crystal; symmetry; system; functional; remark; result
fifth transition state in the aqueous cleavage of the Si-O bond of SiF3-OSi(NH2)3 (a cluster model of silicon oxynitride) by H3PO4; -; "3 further explicit waters, etchant at 1 mol/L, associative path; at this point: Si-O breaks"; ωB97M-V/SMD//B3LYP-D4; -; "Si-O Wiberg bond order (bond to the leaving group) 0.06; intrinsic atomic orbital charge on the central Si 2.00 e; intrinsic atomic orbital charge on the leaving O -0.91 e"
initially bare Rh(111), after adsorbing 8.0 Br per nm²; -; reaction 1/2 Br2(g) → Br(surface), 0.75 nm² cell; RPBE//r²SCAN+rVV10; "r2SCAN+rVV10 missed its lab check; r2SCAN+rVV10's magnetism here may be an artefact"; "mean reaction energy (from zero up to this coverage) -0.98 eV; mean reaction energy (from 5.4 per nm² up to this coverage) 0.04 eV"
surface reaction PFO_ads → PO_ads + F_ads on single-crystal Pt(111); -; -; optB88-vdW//rev-vdW-DF2; not checked against measurements; reaction energy (each species adsorbed separately) 0.82 eV
the aqueous cleavage of the Si-O bond of SiF3-OAl(OH)2(H2O) (a cluster model of a silicate of Al) by OH⁻; -; 3 further explicit waters, etchant at 1 mol/L, associative path; r²SCAN-D4/SMD//B3LYP-D4; "this method missed its lab check; the change with temperature is unreliable; rough, as its top isn't a saddle; the metal has fewer neighbors than in many solids, so may react far more easily than its film; the metal may hold too few waters; forms with a further bridge, which can be much lower, were left out"; log10 of the Eyring rate per bond in s⁻¹ (80 °C, 1 mol/L of etchant) 8.2
gaseous NCl3; -; name: nitrogen trichloride; G0W0@ωB97X-D3(BJ)//ωB97X-D3(BJ); not checked against measurements; "binding energy of occupied level 7 (counted from the highest, with levels of like energy grouped) 22.3 eV; binding energy of occupied level 8 (counted from the highest, with levels of like energy grouped) 26.5 eV; binding energy of occupied level 9 (counted from the highest, with levels of like energy grouped) 31.4 eV"
cubic ordered Mg₀.₇₅Cd₀.₂₅Te; P4̄3m, no. 215; iridium at the cadmium position (Ir_Cd), an ordered alloy; HSE06; a charge may not be stable; highest stable charge 2 e
amorphous indium-gallium oxide (1:5 In:Ga); -; O atom (bonded to 3 Ga at 1.82 to 1.92 Å), defect-free, quenched sample 7; HSE06 on r²SCAN geometries; "such values missed their lab check; a learned potential made the glass"; quadrupole coupling C_Q of ¹⁷O 4.97 MHz
Mo(CH₃O)₂Cl₃ + CH₃OH → Mo(CH₃O)₃Cl₂ + HCl TS (protolysis, gas phase); -; doublet path; ωB97X-D3(BJ); -; "H-Cl distance (forming bond) 1.35 Å; H-Cl Mayer bond order (forming bond) 0.80"